At the r²SCAN level, CoYTe in F-43m, no. 216 shows an incompressibility of 105 GPa. At the PBE level, Heusler GaVRu2 shows an incompressibility of 239 GPa. According to r²SCAN, LuAgIn in P-62m (no spin) has an incompressibility of 83 GPa. At the r²SCAN level, Ti2LaBaO6 in P4/mmm, no. 123 shows an incompressibility of 189 GPa. According to r²SCAN+rVV10, Zn2AcGe2 in I4/mmm, no. 139 has an incompressibility of 77 GPa. According to r²SCAN+rVV10, TlI in Fm-3m, no. 225 has an incompressibility of 19 GPa. Experimentally, TlI (Cmcm) has a bulk modulus of 17.1 GPa. According to r²SCAN, ferroselite (FeSe2) has an incompressibility of 125 GPa. Experimentally, it has a bulk modulus of 114.1 GPa (marcasite, single crystal, 298 K, third-order Birch-Murnaghan fit, K0' fixed at 4.6, single-crystal X-ray diffraction). According to r²SCAN, Ta5Hf4C5N4 in I4/mmm, no. 139 has an incompressibility of 305 GPa. According to r²SCAN, MnMoP2 in P6_3/mmc, no. 194 (NSP calculation) has an incompressibility of 218 GPa. At the r²SCAN level, YB3C3 in R-3c, no. 167 shows an incompressibility of 165 GPa. According to r²SCAN+rVV10, Mg3SbN in Pm-3m, no. 221 has an incompressibility of 88 GPa. At the r²SCAN level, Ga2Nb3Ti3B in P-62m, no. 189 (NSP calculation) shows an incompressibility of 152 GPa. According to PBE, NaClO4 in P3121 has an incompressibility of 11 GPa. According to r²SCAN, La2RhAuSn2 in P21/m has an incompressibility of 83 GPa. At the r²SCAN level, Pt3Cr in P6_3/mmc, no. 194 shows an incompressibility of 227 GPa. According to PBE, BePt3Pr in P4mm, no. 99 has an incompressibility of 145 GPa.